Calculated properties

formula & case & theory & remark & Co-Co bond length (min) [Å] & longest Co–Co bond [Å] & length of the Co-Mo bond to the adsorbed species [Å] \\
\hline
uncovered (0001) face of cobalt & surface Co atom (bonded to 9 Co, and to Mo of the adsorbate; 0.2 Å below the adsorbate-free surface's top heavy atom) beside the adsorbed product of the step MoCl4* → MoCl3* + Cl* (earlier: MoCl5 dissociates at its bond to Cl), θ = 1.19 nm⁻² & r²SCAN+rVV10 & the product may have lower forms & 2.32 & 2.48 & 2.23 \\